Simulation summary

Task: estimate the DFT-LDA result for HfW3Se5Te3 [P3m1].
Answer: formation energy -0.4 eV/atom

Task: estimate the PBEsol+DMFT result for Fe2PtCu2Ni2 [C2/m].
Answer: max. long-lived d moment (PM state) 2.445 μB and largest instantaneous d-shell magnetic moment 2.695 μB

Q: What does r²SCAN give for tetragonal CoW4Nb5 [P4/mmm] (remark: not the ground state; doubtful)?
A: The unit-cell parameter a is 3.210 Å, the unit-cell parameter c is 15.86 Å, the volumetric mass density is 12.80 g/cm^3, the avg. NN distance r_NN is 2.759 Å, the min. W–1NN distance is 2.761 Å and the first-shell W bond distance (max.) is 3.262 Å.

Q: What does r²SCAN give for hexagonal BiSnAu2 [P-6m2] (P-6m2-ordered, unlike-pair fraction 100%)?
A: The computed band gap is 0.0 eV.